First-principles data

We ran r2SCAN, intrinsic part, bands filled at 300 K on Ta₆C₃N (R3) and found that its unconventional spin Hall conductivity (r²SCAN, spin polarisation along the spin flow) is 349 ħ/e S/cm and its intrinsic spin Hall conductivity calculated with r²SCAN is -669 ħ/e S/cm.
We ran r2SCAN on Pd₄Th (Imma) and found that its rigidity modulus is 37 GPa and its modulus of elasticity is 104 GPa.
When YTlTe₄ (P4/nbm) (temperature: 300, mass of: Tl, mass: 39.0) is calculated with Boltzmann equation in the hybrid HSE06, with Tl's mass set to 39, the average κ_L at 300 K (HSE06 BTE, one element's mass modified) is 0.97 W/m·K, the lattice thermal conductivity along the most conductive direction at 300 K from the Boltzmann transport equation (HSE06, atomic mass of one element changed) is 1.29 W/m·K, the lattice thermal conductivity along the least conductive direction at 300 K (BTE, HSE06, atomic mass of one element changed) is 0.31 W/m·K, the κ_ph along the most conductive direction divided by κ_ph along the least conductive at 300 K (Peierls–Boltzmann equation, HSE06, one element's mass artificially changed) is 4.13, the HSE06-BTE mean phonon thermal conductivity κ_ph at 300 K with no isotope disorder and the mass of one element substituted is 0.97 W/m·K and the mean relative phonon linewidth at 300 K (BTE, HSE06, one element's mass changed) is 3.69 %.
When rock-salt BaO (Fm-3m) is calculated with a thermal average over PBEsol's bands (fitted to HSE06's, with spin-orbit coupling), the hole conductivity effective mass (HSE06 bands) is 1.034 m_e.
We ran HSE06 on Ga₂Ca₃N₄ (C2/c) and found that its phonon thermal conductivity in the direction of highest conductivity at 300 K from HSE06 Boltzmann transport calculations is 5.77 W/m·K.
We ran r2SCAN on the (11-1) surface of Mg7Pd2Ga2 (C2/m) and found that its workfunction is 3.8 eV.
When CoAgBa₂N₂ (Pmmm) (temperature: 300) is calculated with Boltzmann equation in the hybrid HSE06, the mean relative phonon linewidth at 300 K (BTE, HSE06) is 3.62 % and the κ_C/(κ_P + κ_C) at 300 K (phonon BTE, HSE06) is 2.88 %.
When In₂AuY (I4/mmm) is calculated with the bands' velocities (r2SCAN, with PBEsol's spin-orbit correction), the unscreened free-carrier plasma energy (r2SCAN meta-GGA, any SOC correction included) is 4.92 eV.
When Nb₃Ba₅O₁₃ (P6₃/m) is calculated with r2SCAN, the maximum on-site magnetic moment is 0.92 μB, the magnetization is 0.00 T and the energy advantage of parallel spin alignment over the best alternative arrangement is -4 meV per magnetic atom.
When the In₃AsS₃(112̄0) surface (R3m) is calculated with r2SCAN+rVV10, the ionization energy is 4.9 eV.
When In₂SeS₂ (I4₁md) is calculated with HSE06, with r2SCAN's spin-orbit correction, the calculated absorber energy bandgap (E_g) in the photodiode is 2.65 eV.
When Nb₄Ra₅O₁₅ (P3̄m1) is calculated with DD-RSH-CAM with spin-orbit coupling, the calculated energy gap is 5.1 eV.
When Zr2N2S (P63/mmc) is calculated with r2SCAN+rVV10, the r2SCAN Boltzmann-transport lattice thermal conductivity κ_l along the best-conducting direction at 300 K is 24.42 W/m·K.
We ran HSE06 on SnK₂Se₃ (P1̄) and found that its calculated energy gap is 2.6 eV.
When Cd₂HgCaSe₄ (I4̄2m) is calculated with r2SCAN+rVV10, the heat of formation is -0.9 eV per atom.
We ran r2SCAN on the D023 InPd₃(116) surface and found that its surface formation energy is 1.5 J m-2.
We ran r2SCAN+U on Cu₃Ba₂O₅ (Cmmm) and found that its density ρ is 6.04 g/cm^3 and its formation energy ΔE_cp relative to the most competing phases is 31 meV per atom.
We ran r2SCAN, from the elastic constants on Mg₂CaP₂ (P3̄m1) and found that its longitudinal elastic wave velocity of the polycrystalline aggregate is 7.27 km/s, its v_t (polycrystal) is 4.45 km/s and its Θ_D (elastic) is 525 K.
When the ZrHfSb(001) surface (P4/nmm) is calculated with r2SCAN, the workfunction is 3.2 eV.
We ran G₀W₀@r2SCAN on Re2AlSi3 (P4mm) and found that its inelastic lifetime τ of 2 eV electrons in the G0W0 approximation is 7.4 fs, its electron inelastic mean free path λ at 2 eV in the G0W0 approximation is 3.4 nm, its electron inelastic mean free path λ at 5 eV in the G0W0 approximation is 1.93 nm, its G0W0 hole lifetime at 2 eV is 22.7 fs and its inelastic scattering length of holes at 2 eV in the G0W0 approximation is 6.9 nm.
We ran r2SCAN on AlCuZr₄ (I422) and found that its RMS Fermi velocity v_F,rms is 2.45 10⁵ m/s, its plasma frequency along the a axis is 2.12 eV, its ω_p (E ∥ b) is 2.12 eV and its plasma frequency for light polarized along c is 2.41 eV.
When AcAlO3 (Pm-3m) is calculated with r2SCAN (remark: without LO-TO splitting), the highest phonon wavenumber at q = 0 (without LO–TO splitting) is 591 cm⁻¹.
We ran r2SCAN+U on Mo₂FeKO₈ (P3̄m1) and found that its net magnetization is 0.0 μ_B/atom.
When the Cu₄SrAs₂(101̄4) surface (R3̄m) is calculated with r2SCAN+rVV10, the surface formation energy is 0.9 J m-2.
We ran r2SCAN+rVV10 on Sr4Al6O13 (I-43m) and found that its bulk elastic modulus is 94 GPa.
We ran r2SCAN on ThSe (P4/nmm) and found that its heat of formation is -1.7 eV per atom.
We ran r2SCANh, of the electrons alone, at long wavelengths on Sc₃YO₆ (P2₁/m) and found that its birefringence magnitude is 0.077 and its refractive index (RI) is 2.069.
When Mg2NiGe (P21/m) is calculated with r2SCAN, the atomic volume is 17 Å³/atom.
When In₂TeO₆ (P4₂/mnm) is calculated with r2SCAN, the bulk elastic modulus is 184 GPa.
When Bi₂CoY₆ (Imm2) is calculated with r2SCAN+rVV10, the atomic volume is 28 Å³/atom.
When CdCaSe₂ (P4/nmm) is calculated with HSEsol, the atomic volume is 24 Å³/atom.
When Ca2GeO4 (Pnma) is calculated with r2SCAN0, the heat of formation is -2.8 eV per atom.